Computed values

Within DFT-r2SCAN, Ga1 Ni1 V1 in P63/mmc is found to have a formation energy of -0.29 eV/atom.

Mo1 Nb1 Te4 in P-3m1 was studied in r2SCAN-L (remark: doubtful: it includes the strain energy of another functional's geometry), where its formation energy equals -0.39 eV/atom.

Within DFT (LDA), Se8 V1 W3 in Pmm2 (remark: doubtful: it includes the strain energy of another functional's geometry) is found to have a formation energy of -0.62 eV/atom.

Au2 Bi1 In1 in Pmmm was studied in optPBE-vdW, where its formation energy equals -0.10 eV/atom.